InRbBr₂F₂ (P4/mmm, tetragonal)
functional: r²SCAN, with faces that a learned potential relaxed and DFT didn't
formation energy of a 5 nm particle, from slabs that a learned potential relaxed and DFT didn't: -2.090 eV per atom